Calculated properties

[DFT (PBEsol)] Ni2TiSi3 (I4/mmm): volume = 13 Å³ per atom
[r2SCAN50] monoclinic Cu2SiS3, vanadium incorporated on the Si sublattice, V doping level: 25%: net spin magnetisation per cell = 1 μB, maximum atom-resolved spin moment = 1.809 μB
[AM05] Ga5Ba5Si (P-6m2): DOS within ~0.4 eV of EF = 0.432 states/eV per atom
[DFT (r2SCAN)] ZrTiN2 (P-3m1): DOS within ~0.4 eV of EF = 0.365 states/eV per atom
[DFT (PBEsol)] MgTiIrAl (F-43m), Tl substituting for Al, 25% Tl: calculated largest gap near EF = 0.743 eV, calculated gap between the highest occupied and lowest unoccupied levels = 0.743 eV
[hybrid DFT (HSE06)] PdPt2Si4 (R-3m), (10-11) surface, t_film = 9.9 Å: calculated bandgap energy = 0.0 eV
[SOGGA] GaFe4Ti3 (P4/mmm), (110) surface, t_film = 8.2 Å: magnetic moment = 0.3 μ_B/atom
[r2SCAN+D3(BJ)-ATM] Nb4Ru5Zn (P4/mmm), neutral Nb vacancy (14-fold site), 40-atom cell: DOS within ~0.4 eV of EF = 0.753 states/eV per atom
[DFT (PBEsol)] Al3InAs3Sb (Cm): average electron effective mass = 0.07 m_0
[hybrid DFT (HSE06)] CsRbK2Cl4 (P2/m), neutral Rb-on-Cs antisite, 32-atom cell, from the pure elements (remark: doubtful: it includes the strain energy of another functional's geometry): formation energy E_f = 0.0 eV
[DFT (PBEsol)] InSc5Y2N8 (C2/m), Hf incorporated on the Y sublattice, substituted fraction x = 1/6: calculated largest gap near EF = 0.336 eV, calculated gap between the highest occupied and lowest unoccupied levels = 0.000 eV
[MACE-MPA-0 (machine-learned potential)] LuYO3 (R-3): G_Hill = 69.08 GPa, aggregate Young's modulus Y (VRH) = 179.1 GPa, elastic tensor component C11 = 263.2 GPa, elastic tensor component C12 = 129.1 GPa, elastic tensor component C13 = 90.36 GPa, elastic tensor component C33 = 196.6 GPa